Calculated properties

When Ba$_2$SeTe (010) (space group Pmmn) (16.9 Å thin film) is calculated with SCAN (remark: doubtful: it includes the strain energy of another functional's geometry), the surface energy is 0.30 J/m2.
When a neutral Cu vacancy in CuAuF$_5$ (space group C2/c) (28-atom simulation cell, with respect to the elemental phases) is calculated with r2SCAN+rVV10 (remark: doubtful), the formation energy is 5.09 eV.
When Li$_2$NbVSe$_4$ (11-20) (space group P-6m2) (3.4 Å thin film) is calculated with r²SCAN (remark: doubtful: it includes the strain energy of another functional's geometry), the surface energy is 0.74 J/m2.
When NaIrS$_2$ (10-10) (space group P-3m1) (15.7 Å thin film) is calculated with r²SCAN, the theoretical smallest direct gap is 0.496 eV.